| Formula | Space group | Case | Theory | Remark | Result |
|---|---|---|---|---|---|
| CH4N2O | P21212 | - | PBEsol+D3 | without LO-TO splitting | top zone-centre optical mode 3383 cm^-1 |
| Zr2Nb2Si3 | C2/m | - | WC | - | mean density of states in a window of roughly ±0.2 eV centred on E<sub>F</sub> 0.449 states/eV per atom |
| WTa<sub>2</sub>S<sub>4</sub>Se<sub>2</sub> | P-6m2 | - | optPBE-vdW | - | mean density of states in a window of roughly ±0.2 eV centred on E<sub>F</sub> 0.600 states/eV per atom |
| B<sub>5</sub>N<sub>4</sub>As | Imm2 | - | PET-MAD-S 1.6 (machine-learned potential) | - | bulk modulus B<sub>0</sub> 291 GPa |
| CoPtNi<sub>2</sub> | I-4m2 | - | rev-vdW-DF2 | - | net spin moment 0.83 μB per atom |
| ordered LaFeSi<sub>0.5</sub>Ge<sub>1.5</sub> | P-1 | - | HSE06 | doubtful: it includes the strain energy of another functional's geometry | total energy with respect to the Pm-ordered phase 73.62 meV/atom |
| ordered Ga<sub>1.5</sub>Al<sub>0.5</sub>NAs | Pm | - | PET-OMat-S (machine-learned potential) | - | atomic volume 16.8 A^3/atom |
| Cr4Zn2CAs | P-3m1 | - | PBEsol+DMFT | - | maximum long-time d-shell magnetic moment in the paramagnetic phase 1.517 μB; largest instantaneous d-shell moment m<sub>inst</sub> 2.565 μB; quasiparticle mass enhancement 1.955 |
| Ti2CrAg | P4/mmm | on the lattice of Zr2CrAg | r2SCAN | - | mean nearest-neighbour (NN) spacing 2.795 Å; mean Ti-site bond distance (CN = 13) 3.000 Å |
| Co3Pt2Pd5 | P4/mmm | - | PBEsol | - | mass per unit volume 13.48 g/cc; mean nearest-neighbour (NN) spacing 2.603 Å; lattice constant a 2.683 Å; lattice parameter c 18.81 Å; mean Co-site bond distance (CN = 12) 2.622 Å |
| Mg<sub>4</sub>ZnCdSe<sub>6</sub> | C2 | - | MACE-MPA-0 (machine-learned potential) | - | atomic volume 21.1 A^3/atom |
| ordered Sc<sub>0.6</sub>Ga<sub>0.4</sub>N | I-4m2 | (001) plane strained biaxially by -1.2% | HSE06 | - | calculated band gap E<sub>g</sub> 3.11 eV |